LAK on r2SCAN geometries run on InGaZnO4 with an amorphous structure, In atom (bonded to 5 O; 3.73 Å from the defect) at an O vacancy holding two H (charge 0; as two H on metals; the missing O was bonded to 1 In, 1 Ga and 1 Zn; nearest metals Ga at 1.9 Å, Zn at 2.3 Å, In at 2.5 Å, Ga at 2.8 Å and Ga at 3.1 Å) (remark: such values missed their lab check, which had only other elements; a learned potential made the glass; includes a lasting rearrangement of the glass) finished: ¹¹⁵In nuclear quadrupole coupling constant (C_Q) = 234 MHz